tellurium atom replacing sulfur in a free-standing GaS monolayer by HSE06 hybrid DFT (remark: not checked against measurements) => formation energy when neutral (from solid Te and α-S) 0.84 eV
unimolecular decomposition of CCl⁻ to C and Cl⁻ in vacuum by ωB97M-V//ωB97X-D3(BJ) (remark: not checked against measurements) => dissociation energy at 0 K 1.76 eV
I substituting for one Al atom at a depth of 2.1 Å in Al/Ni-terminated NiAl(110) by r2SCAN+rVV10 on rescaled rev-vdW-DF2 geometries (remark: the same calculation in rev-vdW-DF2 missed its lab check on pure metals) => substitution energy (I taken from gaseous HI minus ½ H2, Al returned to solid Al) 4.84 eV, segregation energy (from the like site 4.2 Å deep, negative if this site is favored) -0.33 eV
a single Nb adatom on Ru(0001) by transition-state theory on r2SCAN+rVV10 (remark: this method missed its lab check on barriers; the program warned about an electronic state) => rate per path of hopping in the easiest direction (25 °C) 4200 s⁻¹, rate per path of hopping in the easiest direction (100 °C) 250000 s⁻¹, rate per path of hopping in the easiest direction (250 °C) 2.6e+07 s⁻¹, rate per path of hopping in the easiest direction (400 °C) 3.4e+08 s⁻¹
MoO$_{2}$Br$_{2}$/Mo(110) adsorption system by optB88-vdW//rev-vdW-DF2 (remark: the same calculation in rev-vdW-DF2 missed its lab check) => adsorption energy (negative if bound) -5.37 eV, formation energy (against Mo(s), HBr(g), H2O(g) and H2(g)) -6.35 eV
gaseous Al(iPr)3⁻, doublet, anion of: triisopropylaluminium by ωB97X-D3(BJ) => Hirshfeld charge on the Al atom 0.14 e, Hirshfeld charge on each isopropyl ligand -0.38 e, Hirshfeld spin population on the Al atom 0.68, Hirshfeld spin population on each isopropyl ligand 0.11
the gas-phase reaction Al(CH3CH(CH2)CH3)2(hfac) → Al(CH3CH(CH2)CH3)(hfac) + CH3CH(CH2)CH3, hfac: hexafluoroacetylacetonate by a collision-limit estimate on r2SCAN-D4//PBE0-D3(BJ) with Lindemann falloff (remark: not checked against measurements) => log10 of an upper bound on the rate constant in s⁻¹ (300 °C, in 100 Pa of N2) 1.6
isolated neutral B–Os diatomic system, pair energy minus the sum of the isolated-atom energies, lowest state found by scalar-relativistic r2SCAN (remark: not checked against measurements) => interaction energy (0.2 Å apart) 6055.2 eV, interaction energy (0.25 Å apart) 3694.5 eV, interaction energy (0.3 Å apart) 2415.0 eV, interaction energy (0.35 Å apart) 1637.3 eV, interaction energy (0.4 Å apart) 1136.9 eV, interaction energy (0.45 Å apart) 808.6 eV
reactant complex (RC) for PtCl2(CO)2 + CH3CH(CH3)OH → Pt(CH3CH(CH3)O)Cl(CO)2 + HCl (protolysis, gas phase), singlet by ωB97X-D3(BJ) => entropy at 298 K and 1 bar relative to the separated reactants -155.2 J/(mol K), total Hirshfeld charge on the first reactant's atoms 0.01 e
gas-phase reaction InMe2 → InMe + Me by ωB97M-V//PBE0-D3(BJ) (remark: not checked against measurements) => bond dissociation enthalpy at 298 K 112.3 kJ/mol, Gibbs energy of reaction at 298 K and 1 bar 78 kJ/mol, Gibbs energy of reaction at 500 K and 1 bar 53 kJ/mol, Gibbs energy of reaction at 700 K and 1 bar 27 kJ/mol
YAg$_{2}$ in I4/mmm by PBEsol + Boltzmann transport with electron-phonon scattering (remark: the same calculation in r2SCAN missed its lab check on Hall coefficients for a constant mean free path) => ordinary weak-field Hall coefficient at 295 K (negative if electron-like) (field along a) -2.79 ×10⁻¹⁰ m³/C, ordinary weak-field Hall coefficient at 295 K (negative if electron-like) (field along c) 1.70 ×10⁻¹⁰ m³/C, ordinary weak-field Hall coefficient at 295 K (negative if electron-like) (averaged over directions) -1.29 ×10⁻¹⁰ m³/C, phonon-limited Hall mobility at 295 K (from the means over directions) 12 cm²/(V s)
one Cl atom replacing one O atom in amorphous In-Zn oxide (In:Zn atomic ratio 1:3), O site, first shell in the undefected cell: 2 Zn at 1.92, 2.15 Å + 2 In at 2.17, 2.43 Å by HSE06 hybrid DFT (remark: a learned potential made the glass; not checked against measurements; one site in one model) => reaction energy of filling the O vacancy (negative if favourable) (from ½Cl2, charge 0 when empty and +1 when filled, Fermi level at the conduction band minimum) -1.65 eV, reaction energy of filling the O vacancy (negative if favourable) (from ½Cl2, charge +2 when empty and +1 when filled, Fermi level at the conduction band minimum) -1.53 eV
B substituting for Si at the (103)[010] symmetric tilt grain boundary in C11b WSi2, most stable site, one solute atom per 1.00 nm² by r2SCAN meta-GGA => shortest B-W distance from the solute 2.37 Å, shortest B-Si distance from the solute 2.39 Å, Bader charge of the B solute -0.66 e, Voronoi volume of the B solute 12.9 Å³
isolated neutral S–Ni diatomic system, pair energy minus the sum of the isolated-atom energies, lowest state found by scalar-relativistic LDA (remark: not checked against measurements) => interaction energy (0.2 Å apart) 8513.5 eV, interaction energy (0.25 Å apart) 5326.2 eV, interaction energy (0.3 Å apart) 3476.2 eV, interaction energy (0.35 Å apart) 2334.5 eV, interaction energy (0.4 Å apart) 1613.5 eV, interaction energy (0.45 Å apart) 1153.0 eV
BH2OC(CH3)(CHC(CH3)(O)) adsorbed on Ni(111) by r2SCAN+rVV10//rev-vdW-DF2 (remark: the same calculation in rev-vdW-DF2 missed its lab check on binding energies) => harmonic free energy of adsorption at 10 Pa (200 °C) -0.69 eV, harmonic free energy of adsorption at 10 Pa (300 °C) -0.39 eV, harmonic free energy of adsorption at 10 Pa (400 °C) -0.08 eV
SiFI$_{2}$* → SiFI* + I* on the Si-terminated TaSi$_{2}$(10$\bar{1}$2) surface by optB88-vdW//rev-vdW-DF2 (remark: not checked against measurements; the surface itself rearranges) => reaction energy (each species adsorbed separately) -0.28 eV
amorphous SiO$_{2}$ with 4.1×10¹⁴ OH/cm², reaction Ru(PhEt)(Et-chd) → Ru(PhEt)* + Et-chd (Ru(PhEt)(Et-chd) = (1-ethyl-1,4-cyclohexadiene)(ethylbenzene)ruthenium) at a full inhibitor layer of (dimethylamino)trimethylsilane (bound by SiMe3(NMe2) + H* → SiC3H9* + C2H7N; 2.8 per nm²), less one molecule per cell,, 1.45 nm² slab cell, gas phase at 10 Pa by transition-state theory on HSE06-D3(BJ)//r2SCAN+rVV10 (remark: not checked against measurements; a spectator ligand has slipped on or left its metal; from a constrained structure, not a true saddle; one patch of a glass that a learned potential made; the constraint may raise the top; the slab has a lower form; the top is only rough; with estimated vibrations) => log10 of the net rate per site in s⁻¹, ignoring competing reactions (150 °C) -28.5, log10 of the net rate per site in s⁻¹, ignoring competing reactions (250 °C) -23.5, log10 of the net rate per site in s⁻¹, ignoring competing reactions (350 °C) -20.0
gas-phase dissociation Co(EtCp)H → Co(EtCp) + H by PBE0-D3(BJ)//ωB97X-D3(BJ) (remark: not checked against measurements) => bond dissociation energy at 0 K 3.00 eV
gas-phase dissociative electron attachment e⁻ + GaH2(NEtMe) → GaH(NEtMe) + H⁻ by ωB97M-V//ωB97X-D3(BJ) (remark: not checked against measurements) => thermochemical threshold energy at 0 K 2.71 eV
amorphous WO$_{3}$ with 4.1 OH/nm² (model of the native oxide on W), reaction O-H* + Ru(cymene)(chd) → O-Ru(chd)(cymene·H)* (Ru(cymene)(chd) = (1,3-cyclohexadiene)(p-cymene)ruthenium), 1.46 nm² slab cell, gas phase at 10 Pa by transition-state theory on rev-vdW-DF2//r2SCAN+rVV10 (remark: this method missed its lab check on sticking probabilities; a lower path may exist; an electron probably moves on adsorption; one patch of a glass that a learned potential made; the adsorbed molecule is an ion; the product can fall back, so it assumes a further step that takes 1 s) => log10 of the net rate per site in s⁻¹, ignoring competing reactions (150 °C) -10.7, log10 of the net rate per site in s⁻¹, ignoring competing reactions (250 °C) -8.9, log10 of the net rate per site in s⁻¹, ignoring competing reactions (350 °C) -8.3, log10 of the net rate per site in s⁻¹, ignoring competing reactions (450 °C) -9.2
the product complex of the gas-phase ligand exchange Rh(CH2CHCH2)3 + AlI3 → Rh(CH2CHCH2)2I + Al(CH2CHCH2)I2, singlet by ωB97X-D3(BJ) => entropy at 298 K and 1 bar relative to the separated reactants -165.7 J/(mol K), Rh-I distance (additional bond between the two reactants) 2.74 Å, Rh-I Mayer bond order (additional bond between the two reactants) 0.54, total Hirshfeld charge on the first reactant's atoms 0.09 e
sub-stoichiometric tetragonal ZrO$_{2}$ (P42/nmc) with 1.56% uncompensated vacancies on O sites, lattice-matched to the (111) plane of the polar phase at 0% biaxial strain, in its own lowest-energy orientation, Zr$_{32}$O$_{63}$ supercell by r2SCAN+rVV10 => volume per cation site 33.59 Å³, mean in-plane stress (positive if tensile) 0.4 GPa
freestanding (011)-oriented monoclinic HfO$_{2}$ (P21/c) thin film with a thickness of 8 cation layers, under -3% biaxial strain, clean surfaces by r2SCAN+rVV10 (remark: not checked against measurements) => surface energy (mean of both faces, relative to the equally strained crystal) 2.0 J/m2, energy relative to the bulk monoclinic (P21/c) phase without strain 612.9 meV per cation, energy of the equally strained crystal that it was cut from relative to the bulk monoclinic (P21/c) phase without strain 69.7 meV per cation, magnitude of the difference between its faces' vacuum levels 0.00 eV
CH$_{3}$NHCHCH$_{2}$/Rh(111) adsorption system by rev-vdW-DF2 => shortest bond from adsorbate C to surface Rh 2.14 Å, shortest bond from adsorbate N to surface Rh 2.14 Å, C-C bond length within the adsorbate 1.42 Å, longest C-N bond length within the adsorbate 1.48 Å